Computed values

## NiW [Pm-3m]
HSE06 results
calculated band gap: 0.00 eV

## AgCu4CoSn2 [Pmm2], (010) plane strained biaxially by +2%
PBEsol+DMFT results
calculated band gap: 0.00 eV

## InGa6N4As3 [R3m]
HLE17 results
calculated band gap: 0.00 eV

## ordered Sb2S0.5Se1.5Te [R3m]
HSE06+D3(BJ) results
calculated band gap: 0.65 eV

## Ag2CuPTe4 [I-4]
N12-SX results
calculated band gap: 0.52 eV

## Cs2MnF2Br4 [I4/mmm]
r2SCAN results
calculated band gap: 0.60 eV

## Ba2CuNi3P8 [P-4m2]
PBEsol results
calculated band gap: 0.00 eV

## TeAsI [P2_1/m], (100) plane strained biaxially by +2.4%
HSE06+D3 results
calculated band gap: 1.28 eV